With LDA, we obtain for a nanosheet of PtHfS2Se2 in Pm, monoclinic (2 layers) (remark: doubtful) an E_vac − E_CBM of 5.7 eV.